IrLa4Ni3 (Pmm2) was studied in r²SCAN, where its volume equals 23.1 Å³ per atom. Within r²SCAN, Lu3Pd4 (R-3) is found to have a volume of 19.3 Å³ per atom. CaO3Sn2 (Pnma) was studied in r²SCAN, where its volume equals 17.6 Å³ per atom. Within r²SCAN, Al2MnO4 (Imma) is found to have a volume of 9.8 Å³ per atom. Within r²SCAN+rVV10, AgBHg2Se4 (I-4) is found to have a volume of 23.7 Å³ per atom. BaPt3Si (P4mm) was studied in r²SCAN, where its volume equals 19.7 Å³ per atom. Within HSEsol, CsMgP (P4/nmm) is found to have a volume of 28.1 Å³ per atom. Within r²SCAN, Sm2NiP2 (P63/mmc) is found to have a volume of 20.3 Å³ per atom. CeLi2P2 (P-3m1) was studied in r²SCAN+rVV10, where its volume equals 19.7 Å³ per atom. Within r²SCAN, ZrAgZn (P63/mmc) is found to have a volume of 17.6 Å³ per atom. S4SiZn2 (I-4) was studied in B3LYP, where its volume equals 21.4 Å³ per atom. rock-salt LaO (Fm-3m) was studied in r²SCAN, where its volume equals 17.1 Å³ per atom. Ir2NbAl (P4/mmm) was studied in r²SCAN, where its volume equals 14.6 Å³ per atom. Ba5BiGa2 (I4/mcm) was studied in r²SCAN, where its volume equals 41.5 Å³ per atom. S4SrY2 (Pnma) was studied in r²SCAN+rVV10, where its volume equals 24.3 Å³ per atom. CuHf2Si4 (Cmcm) was studied in r²SCAN+rVV10, where its volume equals 15.4 Å³ per atom. Sc11Ni4Al9 (Cmmm) was studied in r²SCAN, where its volume equals 17.9 Å³ per atom. Within r²SCAN, LaCo5Ge3 (Pnma) is found to have a volume of 14.8 Å³ per atom. BiGeTe3 (P-31m) was studied in r²SCAN+D4, where its volume equals 34.5 Å³ per atom. Within r²SCAN+rVV10, Sc3Bi2Te (C2/m) is found to have a volume of 26.2 Å³ per atom. Within r²SCAN0, ordered Sr0.25Ca0.75O (Pm-3m) is found to have a volume of 14.6 Å³ per atom. Within r²SCAN+rVV10, Al2InP3 (Cc) is found to have a volume of 21.9 Å³ per atom. Fe17Tc12 (I-43m) was studied in r²SCAN, where its volume equals 13.4 Å³ per atom. CaMgAu (Pnma) was studied in r²SCAN, where its volume equals 23.5 Å³ per atom.